Calculated properties

rev-vdW-DF2 predicts that an ordered monolayer of the carboxylic acid C5H10O2 (R-COOH → RCOO* + ½ H2, R = butyl) on bare Ir(111) (3.93 molecules per nm², 1 per cell) has a number of gauche defects in the tails of 0 per cell, an average number of bonds formed with the substrate of 2 per molecule and a mean O_ads–Ir_surf bond length of 2.12 Å.

HSE06 on r2SCAN geometries predicts that an O atom (bonded to 2 Ga and 2 Zn; 3.27 Å from the defect) at an O vacancy with one H 3.9 Å away (charge -1; as H on metal; the missing O was bonded to 2 Ga and 1 Zn; the metals nearest to the vacant site are Zn at 1.2 Å, Ga at 1.8 Å, Ga at 2.2 Å, Zn at 3.1 Å and Zn at 3.6 Å) in amorphous In-Ga-Zn oxide (In:Ga:Zn = 1:3:2) (remark: such values missed their lab check; a learned potential made the glass; metals trap two of the electrons, and in HSE06 such forms are almost never as stable as charge +1; includes a lasting rearrangement of the glass) has a ¹⁷O QCC (C_Q) of 2.40 MHz.